Simulation summary

According to rev-vdW-DF2, the reaction NH2N* → NH2* + N* on Ru(10-11) (remark: not checked against measurements) has a reaction energy with each species adsorbed separately of -1.78 eV.
At the RPBE//r2SCAN+rVV10 level, the reaction hexyne → C6H9* + H* (by C-H scission; hexyne = 3-hexyne) on bare Mo(110) surface (1.12 nm² surface unit cell) (remark: not checked against measurements) shows an adsorbed-product state energy with respect to the isolated reactants (with annealing of the surface) of -2.57 eV.